crystal, space group, functional, energy of formation [eV per atom]
LaNiBN, P4/nmm, PET-OMat-S (machine-learned potential), -0.98